DFT results

| compound | symmetry | method | formation energy [eV per atom] |
|---|---|---|---|
| FrKNaBi | P-3m1 | r2SCAN+rVV10 | -0.50 |
| Sr2CaPdPt6B2 | R-3m | DFT (r2SCAN) | -0.86 |
| C19H17BrO2 | P2_1 | r2SCAN+rVV10 | -0.11 |
| CoRhCuGe | F-43m | DFT (r2SCAN) | -0.16 |
| SrAgZn2Al | Imm2 | DFT (r2SCAN) | -0.24 |
| ErAcNpO6 | P-31c | DFT (r2SCAN) | -3.54 |
| Na3NdTb2Se6 | C2/m | r2SCAN+rVV10 | -1.98 |
| Ti2CuH2 | I4/mmm | DFT (r2SCAN) | -0.33 |
| C26H16CuN4O4 | P-1 | r2SCAN+rVV10 | -0.09 |
| TaAlSi | Fdd2 | DFT (r2SCAN) | -0.38 |
| Pa2OF8 | C2/m | DFT (r2SCAN) | -4.00 |
| C12H12CdCl2N4 | P-1 | r2SCAN+rVV10 | -0.18 |
| TbMn2Si2 | I4/mmm | DFT (r2SCAN) | -0.64 |
| BiHgInS4 | Imma | r2SCAN+rVV10 | -0.48 |
| Cs2UTe3O12 | R-3m | DFT (r2SCAN) | -1.79 |
| RuAu5Zn6 | Cmmm | DFT (r2SCAN) | -0.17 |
| Mg2Zr2Ir3 | R-3m | DFT (r2SCAN) | -0.72 |
| Y3Rh2Ge3 | Cmcm | DFT (r2SCAN) | -1.03 |
| SrIr4Ge6 | I-42m | DFT (r2SCAN) | -0.47 |
| BaIrSi | P4/nmm | r2SCAN+rVV10 | -0.81 |
| CdBeBr4 | P-42c | r2SCAN+rVV10 | -1.05 |
| Pd2Ag5 | C2/c | DFT (r2SCAN) | -0.06 |
| PmGdO2I2 | P4mm | r2SCAN+rVV10 | -3.00 |
| Ca2IrAl3 | R-3m | DFT (r2SCAN) | -0.55 |
| Mg2PdAg5 | Pbam | DFT (r2SCAN) | -0.22 |
| HfTi3Nb | P-1 | DFT (r2SCAN) | 0.07 |
| Cs4AgAuF | P2_1/m | DFT (r2SCAN) | -0.84 |
| Na3SmDy2S6 | C2/m | DFT (r2SCAN) | -2.13 |
| ScNbSi2O8 | I-4m2 | DFT (r2SCAN) | -3.15 |
| perovskite holmium scandate | - | DFT (r2SCAN) | -3.89 |
| Ba2PdAgAl6 | R-3m | DFT (r2SCAN) | -0.40 |
| Ra2PoF8 | Imm2 | DFT (r2SCAN) | -3.35 |